Simulation summary

When the reaction Mo(C6H6)2* → Mo(cyclo[CCHCHCHCHCH])(C6H6)* + H* on Mo(321) precovered with 10.8 H per nm² (1.67 nm² cell) is calculated with rev-vdW-DF2, the C-H distance in the transition state (breaking bond) is 1.62 Å, the magnitude of the transition state's imaginary frequency (rigid slab) is 970 cm-1, the net Bader charge on the adsorbate in the transition state is -1.79 e and the zero-point correction to the forward barrier is -0.16 eV.

When the reaction Ir(EtCp)(chd)* → Ir(cyclo[CH2CHCHCHCHCH])(EtCp)* + H* on Ir(111) precovered with 5.6 CO per nm² (1.61 nm² cell, chd: 1,3-cyclohexadiene) is calculated with rev-vdW-DF2, the C-H distance in the transition state (breaking bond) is 1.52 Å, the magnitude of the transition state's imaginary frequency (rigid slab) is 546 cm-1, the net Bader charge on the adsorbate in the transition state is 0.68 e and the zero-point correction to the forward barrier is -0.14 eV.